Calculated properties

ordered Hf0.5Zr0.5O2 (space group Cmmm), point defect Rh_Zr by DD-RSH-CAM (remark: this charge state isn't settled) -> nearest-neighbour Rh–O distance, charge state -5 1.98 Å, off-center displacement of Rh (charge state -5) 1.32 Å